Computed values

Q: What does LAK + Landauer transport give for Al at the (114)[1-10] Σ9 STGB of bcc W (replacing W, 1.17 solute atoms per nm²) (remark: the same calculation in r2SCAN missed its lab check on pure metals' clean boundaries; the functionals differ widely on the added resistance; may not be converged)?
A: The specific resistance added to the clean boundary's is 0.040 fΩ m², the specific resistance is 1.59 fΩ m², the mean electron reflection probability is 54.9 % and the Landauer conductance per area is 0.3456 ×10¹⁵ S/m².

Q: What does HSE give for a Si vacancy defect complexed with C-site N in 3C-SiC (F-43m) (most stable configuration of each charge state) (remark: the spin is unsure; not checked against measurements)?
A: The transition level above the valence band top at a hydrostatic volume change of -1.5% (0/-1) is 1.561 eV, the transition level above the valence band top at a hydrostatic volume change of +1.5% (0/-1) is 1.606 eV, the transition level above the valence band top at -2% biaxial strain in the (001) plane in the most favourable orientation (0/-1) is 1.473 eV, the transition level above the valence band top at +2% biaxial strain in the (001) plane in the most favourable orientation (0/-1) is 1.489 eV, the transition level above the valence band top at -1% strain under uniaxial stress along [110] in the most favourable orientation (0/-1) is 1.507 eV and the transition level above the valence band top at +1% strain under uniaxial stress along [110] in the most favourable orientation (0/-1) is 1.550 eV.